According to ωB97M-V/SMD//B3LYP-D4, the fifth transition state in the aqueous oxidation of the Cd-Se bond of Cd(OH)(H2O)2-SeH (a cluster model of CdSe) by Br2 (3 further explicit waters, etchant at 1 mol/L, multistep oxidation; at this point: Cd-Se breaks) (remark: the vibrations don't confirm a saddle) has a Cd–Se(leaving group) Wiberg bond index of 0.06, an IAO-derived charge of the cadmium center of 1.50 e and a leaving Se atom charge (IAO) of 0.09 e. At the r²SCAN level, missing O atom with H added, near the boundary of amorphous HfO₂ on amorphous SiO₂ (model 2) (1.0 Å from interface 1 on the amorphous HfO₂ side) (remark: one site in one model; a lower structure may be missing; the passivant doesn't stay bonded at the defect; a nearby site is lower; a lower state of another sort isn't counted; its depth differs with its charge; not checked against measurements) shows a H dissociation energy to interstitial H 5.0 Å into a-HfO₂, EF at the VBM of a-HfO₂ of 0.13 eV.